First-principles data

We ran r2SCAN+SOC on the (110) surface of Ba2Rh (space group P42/mnm) (10.1 Å film) and found that its calculated Eg is 0.00 eV. We ran LDA on the (010) surface of PbO2 (space group Pnnm) (12.5 Å film) and found that its calculated Eg is 0.41 eV. Experiment gives bulk PbO2 (β, P42/mnm) an optical gap of 1.7 eV. We ran HSE06 on the (100) surface of CsAlCl4 (space group Pnma) (11.6 Å film) and found that its calculated Eg is 6.71 eV. We ran HSEsol on strontium metatantalate(010) surface (space group C2/m) (film 3.9 angstroms in thickness) and found that its calculated Eg is 4.90 eV. In experiments on bulk SrTa2O6 (phase not stated), the band gap is 4.4 eV (powder). We ran r2SCAN on a (100) surface slab of scandium aluminum germanide (ScAlGe) (around 8 Å in thickness, indices relative to the ordered structure's axes) and found that its calculated Eg is 0.00 eV. When ordered Sn1.5Ge2.5C (space group Imm2) is calculated with HSE06, the calculated Eg is 0.00 eV. We ran LDA on the (100) face of strontium ruthenium iridium silicide (SrRuIrSi2) (space group I-4m2) (film 6.2 angstroms in thickness) and found that its calculated Eg is 0.00 eV. When HfTi2SiO8(100) surface (space group Cmm2) (film 9.6 angstroms in thickness) is calculated with HSE06, the calculated Eg is 2.81 eV.